Simulation summary

| formula | space group | system | functional | result | measured |
|---|---|---|---|---|---|
| RbNb₄O₅F | P4/mmm | - | r²SCAN | current spin polarization (I_maj − I_min)/(I_maj + I_min) 0.00 %; ħω_p (minimum over directions) 0.82 eV; largest principal value of the plasma frequency tensor 3.10 eV; product of bulk resistivity and electron mean free path 35.3 10⁻¹⁶ Ω m²; ρλ along the best axis 24.8 10⁻¹⁶ Ω m²; ρλ figure of merit along the least favorable axis 237.3 10⁻¹⁶ Ω m² | - |
| AgGaSiO4 | R3c | - | r²SCAN | net magnetic moment μ 0.00 Bohr magnetons per atom | - |
| BaCuInF7 | C2/c | - | Boltzmann equation in the hybrid HSE06 | HSE06 BTE fraction of phonon thermal conductivity arising from intermode tunneling at 300 K 29.86 %; average frequency-normalised phonon broadening at 300 K at the HSE06 level 4.8 % | - |
| Cu₂SnSe₂S | Cc | temperature: 300 | Boltzmann equation in r²SCAN | r2SCAN average phonon linewidth-to-frequency ratio at 300 K 3.7 %; wave-like tunneling fraction of the lattice thermal conductivity at 300 K calculated with r2SCAN 2.44 % | - |
| Sc₆TeSe₂ | P2₁/c | (104̄)-oriented surface | r²SCAN | vacuum work function 3.44 eV | - |
| Sm₈Sb₃O₈ | C2/m | (401)-oriented surface | r²SCAN | specific surface energy 0.88 J m-2 | - |
| beta-NaFeO2-type ZnGeN₂ | - | - | r²SCAN+rVV10 | computed VBM–CBM gap 2.30 eV | band gap 3.3 eV (approximate value) |
| Ta2Pd3Se8 | Pbam | - | perturbation theory (r²SCAN) | high-frequency dielectric constant ε∞ used in the AMSET calculation 11.9 | - |
| Zr₄SiC₃ | P6₃/mmc | (202̄3)-oriented surface | r²SCAN | specific surface energy 2.30 J m-2 | - |
| Zn2GeSe4 | I-4 | - | r²SCAN | crystal density 5.16 g/cm^3; energy above the convex hull of competing phases 16 meV atom⁻¹; cohesive energy Ec 3.03 eV/atom | - |
| Cu2CdO4 | I41/amd | (001) surface | r²SCAN+U | specific surface energy 0.77 J m-2 | - |
| cubic ZnS | - | - | r²SCAN+rVV10, Reuss's bound at 300 K | r2SCAN-calculated K_Reuss at 300 K 79.0 GPa | bulk modulus 77.1 GPa (cubic) |
| SiSe₂ | Fdd2 | gap: HSE06, wavelength: 589, thickness: 500 | r²SCAN with independent particles and HSE06's gap, at long wavelengths | long-wavelength refractive index (IPA) 2.42; Δn(ω→0) in the IPA 0.073 | - |
| RbHoBr₄ | C2/c | - | r²SCAN+rVV10 | crystal density 3.59 g/cm^3; energy above the convex hull of competing phases 53 meV atom⁻¹ | - |
| Na₂AuP | Cmcm | - | AMSET without the carriers' screening of phonons (r²SCAN's bands fitted to HSE06's, with spin-orbit coupling) | hole mobility at 600 K (AMSET) 11 cm²/Vs; peak thermoelectric power factor (PF) for holes calculated with AMSET at 600 K 14.0 μW/(cm K²); p-type Seebeck coefficient S (10¹⁹ cm⁻³, 600 K, AMSET) 428 μV K⁻¹; maximum p-type thermoelectric figure of merit at 600 K (assumed κL) 0.54; hole mobility μh at 600 K along the second-highest-mobility axis (AMSET) 7 cm²/Vs; polar optical phonon scattering rate of holes in the pure crystal at 600 K 201.3 per ps | - |
| NaAgGa6 | P4/mmm | - | r²SCAN | ΔHf -0.09 eV/atom | - |